Calculated properties

- KCdSbI₅Br (P1, #1): HISS (remark: doubtful) hole mass (harmonic mean over directions) 2.563 m_e
- In₂Al₅Sb₇ (R3m, #160): GAM hole mass (harmonic mean over directions) 0.075 m_e
- SrMg₂PAs (P3m1, #156): WC hole mass (harmonic mean over directions) 0.287 m_e
- LuAlTa2O8 (Cmmm): mBEEF hole mass (harmonic mean over directions) 2.807 m_e
- NaBTiO₄ (I4̄, #82): HSE06 (remark: doubtful) hole mass (harmonic mean over directions) 3.189 m_e
- Cu₃TaS₃Se (R3m, #160): TASK hole mass (harmonic mean over directions) 0.832 m_e
- Ca₂MgSe₃ (P3̄m1, #164): GGA-PBEsol hole mass (harmonic mean over directions) 0.388 m_e, shear modulus (Hill average) 35.03 GPa, Young's modulus (Hill average) 86.97 GPa, elastic constant C11 99.45 GPa, elastic constant C12 32.56 GPa
- Pb4Sn2S2Te3Se (C2): HSE06 (remark: doubtful) hole mass (harmonic mean over directions) 0.120 m_e
- YLuPSbO₈ (I4̄m2, #119): GGA-PBEsol hole mass (harmonic mean over directions) 4.447 m_e, shear modulus (Hill average) 51.78 GPa, Young's modulus (Hill average) 138.4 GPa, elastic constant C11 235.7 GPa, elastic constant C12 60.27 GPa
- KBr₂Cl (R3̄m, #166): GGA-PBEsol (remark: doubtful) hole mass (harmonic mean over directions) 1.940 m_e
- GaAsO₃ (R3m, #160): HLE16 hole mass (harmonic mean over directions) 2.012 m_e
- LuInP₂O₈ (I4̄m2, #119): HLE16 (remark: doubtful) hole mass (harmonic mean over directions) 3.533 m_e
- Ga₅AlSb₅As (P3m1, #156): r²SCAN (remark: doubtful: the gap is so narrow that the bands may be inverted) hole mass (harmonic mean over directions) 0.104 m_e
- Be₃CdSe₂Te₂ (Fmm2, #42): GGA-PBEsol hole mass (harmonic mean over directions) 0.277 m_e, shear modulus (Hill average) 33.02 GPa, Young's modulus (Hill average) 84.03 GPa, highest zone-centre vibration of the computed cell 515.4 cm⁻¹, energy of mixing from Be2SeTe and Cd2SeTe in the P-4m2 structure 39.20 meV/atom, Poisson's ratio (Hill average) 0.273
- RbTlHgS₂ (P2/c, #13): optB88-vdW hole mass (harmonic mean over directions) 0.881 m_e
- Mg₂Hg₂STe₃ (Pmm2, #25): GGA-PBEsol hole mass (harmonic mean over directions) 0.150 m_e, shear modulus (Hill average) 13.24 GPa, Young's modulus (Hill average) 35.89 GPa, Poisson's ratio (Hill average) 0.355, longitudinal speed of sound in a polycrystal 3.203 km/s
- Zn3NCl2I (Pm): GGA-PBEsol (remark: doubtful) hole mass (harmonic mean over directions) 0.457 m_e
- BaSr₃Ca₂O₆ (C2/m, #12): vdW-DF-cx (remark: doubtful) hole mass (harmonic mean over directions) 0.850 m_e
- K2Li2SeTe (P4mm): r²SCAN (remark: doubtful) hole mass (harmonic mean over directions) 0.789 m_e
- Zr₂S₃Se (Pm, #6): LDA hole mass (harmonic mean over directions) 0.688 m_e
- Te₂SeSO₈ (Cm, #8): r²SCAN hole mass (harmonic mean over directions) 3.288 m_e, highest zone-centre vibration of the computed cell 973.9 cm⁻¹
- AlPSSe₃ (P1, #1): r²SCAN+D3(BJ) hole mass (harmonic mean over directions) 0.779 m_e
- Al2SeSI2 (P-1): rVV10 (remark: doubtful: it relaxed to a cell whose proportions differ from the given one's by over 8%) hole mass (harmonic mean over directions) 0.803 m_e, shear modulus (Hill average) 8.08 GPa, Young's modulus (Hill average) 21.00 GPa, Poisson's ratio (Hill average) 0.299
- Ba₂ZnNAs (P2₁/m, #11): r²SCAN hole mass (harmonic mean over directions) 0.315 m_e